Simulation summary

Ga5InS4Se2 (Cm)
functional: HSE12
electron effective mass m*: 0.20 m_e

MoS3SeW (P2/m), freestanding sheet, 1 layer
functional: r2SCAN+D3(BJ)
electron effective mass m*: 0.40 m_e

Ga2SeSTe (Cc)
functional: DFT-HSE06
electron effective mass m*: 0.40 m_e

BrCaO (C2/m)
functional: DFT-r2SCAN
remark: doubtful
electron effective mass m*: 1.31 m_e

CsLiTlBi (R3m)
functional: optB88-vdW
electron effective mass m*: 0.26 m_e

Ag2B2SSe3 (C2)
functional: DFT-PBEsol
electron effective mass m*: 0.29 m_e

As4S3Te3 (Cm), sheet, 1 layer
functional: r2SCAN+D3(BJ)
remark: doubtful
electron effective mass m*: 0.32 m_e

CaMgSbI (R-3m)
functional: r2SCAN+D3(BJ)-ATM+SOC
electron effective mass m*: 0.38 m_e

CdMgO8Si2Zn2 (Pm)
functional: DFT-PBEsol
electron effective mass m*: 0.31 m_e

Ge2SSeSn2Te2 (Pm)
functional: r2SCAN+rVV10
electron effective mass m*: 0.29 m_e

AlGaN2PSc (Cm)
functional: DFT-r2SCAN
electron effective mass m*: 0.37 m_e

Ag2HfS8Sc2Zr (C2/m)
functional: DFT-r2SCAN
electron effective mass m*: 0.36 m_e

Fe2Nb4NiPtSn4 (I-4)
functional: DFT-r2SCAN
electron effective mass m*: 0.82 m_e

AsBa6H6Mg6P5 (P31m)
functional: DFT-r2SCAN
electron effective mass m*: 0.42 m_e

SeTe4Zn5 (Cm)
functional: BEEF-vdW
electron effective mass m*: 0.09 m_e

Ag2BiF8Sb (I4/mmm)
functional: DFT-PBEsol
electron effective mass m*: 0.48 m_e

Pb3S3SeSn (R3m)
functional: HISS+SOC
remark: doubtful: the gap is so narrow that the bands may be inverted
electron effective mass m*: 0.08 m_e

Br4CrLi (P2/m)
functional: TASK
electron effective mass m*: 1.30 m_e

HfI4Se4Zr (P1)
functional: r2SCAN+D3(BJ)
electron effective mass m*: 1.65 m_e

Cd5OS4 (I-4m2)
functional: DFT-r2SCAN
electron effective mass m*: 0.14 m_e

Cs2F6IrK (Fm-3m)
functional: r2SCAN+SOC
electron effective mass m*: 1.89 m_e

BaBi2O6 (P-31m)
functional: mBEEF
electron effective mass m*: 0.49 m_e

AlIn3O4 (Amm2)
functional: DFT-r2SCAN
electron effective mass m*: 0.22 m_e

CsIO6Ti (P312)
functional: DFT-PBEsol
electron effective mass m*: 0.77 m_e